Computed values

Task: estimate the r²SCAN+rVV10 result for the 237Np Mössbauer spectrum of cesium lithium neptunium selenide CsLiNp2Se4 in Cmcm, No. 63.
Answer: isomer shift (IS) at the Np site relative to NpAl2 25 mm/s

Task: estimate the r²SCAN result for the 237Np Mössbauer spectrum of Pb2NiNpO8 in Cmmm.
Answer: isomer shift (IS) at the Np site relative to NpAl2 -60 mm/s

Q: What does r²SCAN give for the 237Np Mössbauer spectrum of francium neptunium fluoride Fr4NpF10 in I4/m, No. 87?
A: The isomer shift (IS) at the Np site relative to NpAl2 is -57 mm/s.

Q: What does r²SCAN give for the 237Np Mössbauer spectrum of sodium palladium neptunium oxide Na2PdNpO6 in R-3, No. 148?
A: The isomer shift (IS) at the Np site relative to NpAl2 is -61 mm/s.

Task: estimate the r²SCAN+rVV10 result for the 237Np Mössbauer spectrum of NpBr3 in Cmcm.
Answer: isomer shift (IS) at the Np site relative to NpAl2 31 mm/s

Task: estimate the r²SCAN result for the 237Np Mössbauer spectrum of calcium lanthanum neptunium nitride CaLa2NpN4 in Fmm2, No. 42.
Answer: isomer shift (IS) at the Np site relative to NpAl2 -15 mm/s

Q: What does r²SCAN+rVV10 give for the 237Np Mössbauer spectrum of LiNpZrSe4 in Imma?
A: The isomer shift (IS) at the Np site relative to NpAl2 is 19 mm/s.

Q: What does r²SCAN give for the 237Np Mössbauer spectrum of sodium lithium neptunium bromide NaLi2NpBr8 in P-1, No. 2?
A: The isomer shift (IS) at the Np site relative to NpAl2 is -16 mm/s.